r2SCAN+rVV10 with HSE06 band edges predicts that a tellurium vacancy (V$_{Te}$) in Ga$_2$Ag$_2$Te$_3$Se (C2, no. 5) (position 2a, x/a = 0, y/b = 0.71, z/c = 0) (remark: further charges may be stable) has an ε(0/2+) − E$_v$ of 0.27 eV, an E$_c$ − ε(0/2+) of 0.99 eV, an ε(2-/0) − E$_v$ of 0.72 eV and an E$_c$ − ε(2-/0) of 0.54 eV.
DD-RSH-CAM predicts that an oxygen vacancy (V$_{O}$) in Zn$_2$Li$_3$SbO$_6$ (C2/m, no. 12) (crystallographic site 4i, (x, y, z) = (0.26, 0, 0.73)) (remark: further charges may be stable) has an ε(0/2+) − E$_v$ of 3.68 eV and an E$_c$ − ε(0/2+) of 2.68 eV.
HSE predicts that sulfur-site bromine (Br$_{S}$) in AlAgP$_2$S$_6$ (Fdd2, no. 43) (16b (0.02, 0.24, 0.5)) has an ε(-/+) − E$_v$ of 1.74 eV and an E$_c$ − ε(-/+) of 1.42 eV.
HSE gives the silver-sodium pair (Ag$_{Zn}$–Na$_{Zn}$) in zinc-blende ZnS (F$\bar{4}$3m, no. 216) an ε(-/0) − E$_v$ of 0.81 eV, an E$_c$ − ε(-/0) of 2.56 eV, an ε(2-/-) − E$_v$ of 1.27 eV and an E$_c$ − ε(2-/-) of 2.10 eV.
HSE gives an arsenic vacancy (V$_{As}$) in IrRhTi$_2$As$_2$ (Pm, no. 6) (1b (0.12, 0.5, 0.88)) (remark: further charges may be stable) an ε(0/+) − E$_v$ of 0.64 eV, an E$_c$ − ε(0/+) of 1.08 eV, an ε(-/0) − E$_v$ of 0.86 eV, an E$_c$ − ε(-/0) of 0.86 eV, an ε(2-/-) − E$_v$ of 0.93 eV and an E$_c$ − ε(2-/-) of 0.80 eV.
HSE gives magnesium-site copper (Cu$_{Mg}$) in MgSeO$_4$ (Cmcm, no. 63) an ε(0/+) − E$_v$ of 0.20 eV, an E$_c$ − ε(0/+) of 5.14 eV, an ε(-/0) − E$_v$ of 4.18 eV and an E$_c$ − ε(-/0) of 1.16 eV.
HSE gives antisite copper on the gallium sublattice (Cu$_{Ga}$) in delafossite GaCuO$_2$ (R$\bar{3}$m, no. 166) (remark: further charges may be stable) an ε(-/0) − E$_v$ of 0.32 eV and an E$_c$ − ε(-/0) of 2.13 eV.
DD-RSH-CAM gives interstitial Sn in Ti3Sn7O20 (Cmmm) an ε(3+/4+) − E$_v$ of 3.30 eV, an E$_c$ − ε(3+/4+) of 1.80 eV, an ε(2+/3+) − E$_v$ of 3.91 eV and an E$_c$ − ε(2+/3+) of 1.18 eV.
HSE gives hafnium-site tantalum (Ta$_{Hf}$) in HfBa$_3$F$_{10}$ (Cmcm, no. 63) an ε(0/+) − E$_v$ of 5.94 eV, an E$_c$ − ε(0/+) of 3.01 eV, an ε(-/0) − E$_v$ of 8.53 eV and an E$_c$ − ε(-/0) of 0.43 eV.
HSE predicts that interstitial O in X2-Y2SiO5 (C2/c) has an ε(0/2+) − E$_v$ of 1.08 eV, an E$_c$ − ε(0/2+) of 5.42 eV, an ε(2-/0) − E$_v$ of 3.06 eV and an E$_c$ − ε(2-/0) of 3.44 eV.
DD-RSH-CAM predicts that a selenium vacancy (V$_{Se}$) in GaCuLa$_2$Se$_5$ (Cmc2$_1$, no. 36) (position 4a, x/a = 0, y/b = 0.31, z/c = 0.34) has an ε(0/2+) − E$_v$ of 1.10 eV and an E$_c$ − ε(0/2+) of 0.50 eV.
r2SCAN with HSE06 band edges gives a copper vacancy (V$_{Cu}$) in Ga$_2$AuCuO$_4$ (P$\bar{6}$m2, no. 187) an ε(-/0) − E$_v$ of 0.06 eV and an E$_c$ − ε(-/0) of 1.43 eV.
HSE predicts that a hydrogen vacancy (V$_{H}$) in RbHSO$_4$ (Pc, no. 7) (position 2a, x/a = 0.0, y/b = 0.43, z/c = 0.3) (remark: further charges may be stable) has an ε(-/0) − E$_v$ of 1.73 eV and an E$_c$ − ε(-/0) of 5.64 eV.
r2SCAN with HSE06 band edges predicts that an oxygen vacancy (V$_{O}$) in Hf$_2$ON$_2$ (I4/mmm, no. 139) (remark: further charges may be stable) has an ε(0/+) − E$_v$ of 1.60 eV and an E$_c$ − ε(0/+) of 1.43 eV.
r2SCAN with HSE06 band edges gives antisite gallium on the magnesium sublattice (Ga$_{Mg}$) in Ga$_4$MgO$_7$ (C2/c, no. 15) an ε(0/+) − E$_v$ of 4.47 eV and an E$_c$ − ε(0/+) of 0.04 eV.
r2SCAN with HSE06 band edges predicts that Mg on Al's site in YAlO3 (Pnma) (remark: further charges may be stable) has an ε(-/0) − E$_v$ of 0.95 eV and an E$_c$ − ε(-/0) of 6.41 eV.
r2SCAN with HSE06 band edges predicts that magnesium-site erbium (Er$_{Mg}$) in orthorhombic SnMgN$_2$ (remark: 4f levels left out) has an ε(0/+) − E$_v$ of 2.24 eV and an E$_c$ − ε(0/+) of 0.03 eV.
DD-RSH-CAM gives antisite barium on the calcium sublattice (Ba$_{Ca}$) in Ba$_2$CaB$_2$O$_6$ (C2/m, no. 12) an ε(-/0) − E$_v$ of 6.93 eV, an E$_c$ − ε(-/0) of 0.88 eV, an ε(2-/-) − E$_v$ of 7.49 eV and an E$_c$ − ε(2-/-) of 0.32 eV.
r2SCAN with HSE06 band edges predicts that oxygen-site chlorine (Cl$_{O}$) in Bi$_2$La$_4$O$_9$ (P1, no. 1) (position 1a, x/a = 0.17, y/b = 0.6, z/c = 0.58) has an ε(-/+) − E$_v$ of 2.31 eV and an E$_c$ − ε(-/+) of 1.30 eV.
r2SCAN with HSE06 band edges gives a barium vacancy (V$_{Ba}$) in Sr$_2$BaO$_3$ (Immm, no. 71) an ε(2-/-) − E$_v$ of 0.95 eV and an E$_c$ − ε(2-/-) of 2.97 eV.
r2SCAN with HSE06 band edges gives phosphorus-site carbon (C$_{P}$) in MgSiP$_2$ (Pna2$_1$, no. 33) (position 4a, x/a = 0.05, y/b = 0.61, z/c = 0.36) (remark: further charges may be stable) an ε(-/0) − E$_v$ of 0.35 eV and an E$_c$ − ε(-/0) of 2.19 eV.
HSE predicts that phosphorus-site silicon (Si$_{P}$) in BaGe$_2$P$_2$ (P4$_2$mc, no. 105) has an ε(-/0) − E$_v$ of 0.56 eV and an E$_c$ − ε(-/0) of 0.69 eV.
r2SCAN with HSE06 band edges gives zirconium-site manganese (Mn$_{Zr}$) in Zr$_7$Ba$_2$O$_{16}$ (R$\bar{3}$, no. 148) (position 3a, x/a = 0, y/b = 0, z/c = 0) an ε(-/0) − E$_v$ of 2.94 eV, an E$_c$ − ε(-/0) of 2.48 eV, an ε(2-/-) − E$_v$ of 3.44 eV and an E$_c$ − ε(2-/-) of 1.99 eV.
r2SCAN with HSE06 band edges predicts that a hafnium vacancy (V$_{Hf}$) in HfScCuS$_4$ (Imma, no. 74) (remark: further charges may be stable) has an ε(4-/0) − E$_v$ of 0.55 eV and an E$_c$ − ε(4-/0) of 0.35 eV.